DFT results

Within DFT-r2SCAN, an O atom (bonded to 1 In, 1 Ga and 2 Zn; 3.97 Å from the defect) at an O vacancy (charge +2; the missing O was bonded to 2 Ga and 1 Zn; nearest metals Ga at 2.1 Å, Zn at 2.2 Å, Ga at 2.6 Å, Zn at 3.0 Å and In at 3.2 Å) in amorphous InGaZnO4 (a-InGaZnO4) (remark: not checked against measurements; a learned potential made the glass; without the cell's charged background, about 0.2 eV higher per unit of positive charge; with the core hole its sign may differ) is found to have an initial-state O 1s binding-energy shift (relative to its element's mean in the defect-free film) of -0.04 eV and an initial-state O 1s binding-energy shift (relative to the same atom without the defect) of 0.05 eV.

Within r²SCAN+rVV10+SOC, Ga on S's site in free-standing monolayer GaS (remark: such values missed their lab check) is found to have a transition level above valence band (0/-1) of 1.54 eV, a transition level below conduction band (0/-1) of 1.26 eV, a transition level relative to the vacuum level (0/-1) of -4.95 eV, a transition level above valence band (-1/-2) of 3.54 eV, a transition level below conduction band (-1/-2) of -0.73 eV and a transition level relative to the vacuum level (-1/-2) of -2.95 eV.

RuCl2 adsorbed on Ru(0001) was studied in r²SCAN+rVV10//rev-vdW-DF2 (remark: the same calculation in rev-vdW-DF2 missed its lab check), where its formation energy (against Ru(s), HCl(g) and H2(g)) equals -2.02 eV.

an As_2O≡Ga• centre near the interface of Al2O3 on Ga-terminated GaAs(001) (0.5 Å into the GaAs from interface 2, the lower cation-terminated (001) face of GaAs against Al2O3, total charge 0, reaction: Ga• + H2O → Ga-OH + H) was studied in RPBE (remark: one path at one site in one model; the released atom ends up bonded, not free; the products have a lower arrangement; not checked against measurements), where its reverse barrier equals 0.30 eV.

A C atom (in C6H15O3Si; bonded to 3 H and C; one of 3 alike) of the adsorbed product of the step O-H* + Si(OEt)4 → O-Si(OEt)3* + EtOH on hydroxylated alpha-phase Al2O3 (0001) with 15.3 × 10¹⁴ bridging OH groups per cm² (coverage 0.73 per nm²) was studied in r²SCAN ΔSCF on r²SCAN+rVV10 geometries (remark: its lab check passed, but had no case like this; the product may have lower forms), where its core-level C 1s binding energy (from the vacuum level of the adsorbate-free surface, calibrated to one measured line) equals 289.88 eV.

Within ωB97M-V//ωB97X-D3(BJ), the gas-phase dissociative electron attachment e⁻ + BMe2(OSiMe3) → BMe(OSiMe3) + CH3⁻ (remark: not checked against measurements) is found to have a thermochemical threshold energy at 0 K of 4.34 eV.

Within harmonic transition-state theory on rev-vdW-DF2, the elementary step CH2CHC(O)CHCHCHCH* + * → CH2CHC(O)CHCHCHC* + H* on Ni(111) (remark: this method missed its lab check on barriers; close to its periodic image, so may depend on the cell's size) is found to have a log10 of the forward rate constant in s⁻¹ (200 °C) of 8.4, a log10 of the forward rate constant in s⁻¹ (300 °C) of 9.2, a log10 of the forward rate constant in s⁻¹ (400 °C) of 9.9 and a log10 of the backward rate constant in s⁻¹ (300 °C, per site at unit coverages) of 8.1.

H-atom loss on electron ionization of gaseous SiHF2I (products: SiF2I⁺ + H + 2 e⁻) was studied in PBE0-D3(BJ)//ωB97X-D3(BJ) (remark: not checked against measurements), where its thermochemical threshold energy at 0 K equals 11.97 eV.